Simulation summary

With r2SCAN, we obtain for FrBa2Nb3O10 in P4/mmm (remark: has imaginary modes; without LO-TO splitting) a highest optical phonon frequency at Γ of 949 cm-1.
Calculations on ordered CdTe₀.₂₅Se₀.₇₅ in R3m, no. 160 with r2SCAN with spin–orbit coupling (remark: The undoped crystal's own electrons and holes change the coefficient by 10 μV/K or more up to 10¹⁹ per cm³ at 600 K and up to 10¹⁹ at 900 K, and the second set's often at heavier doping and lower temperature too. Those values, of which some even have their sign reversed, hang on the gap, and on giving electrons and holes the same relaxation time. r2SCAN usually makes a gap too narrow. HSE06 gives these bands a gap of 0.63 eV) yield an undoped Seebeck coefficient at room temperature of -255 μV/K, an undoped Seebeck coefficient at 600 K of -159 μV/K and an undoped Seebeck coefficient at 900 K of -133 μV/K.